Simulation summary

crystal  space group  system  theory  remark  theoretical band gap [eV]
Be6S5O  P31m  (0001)-plane biaxial strain: +1.6%  r²SCAN  -  4.0
Cu2FeCl4  I-42m  -  BEEF-vdW  doubtful: the gap is so narrow that the bands may be crossed or inverted  0.1
ordered Ta0.5Nb0.5N  Pmma  -  HSE  -  0.0
Zr3TaN4  Pmm2  -  r²SCAN  -  0.0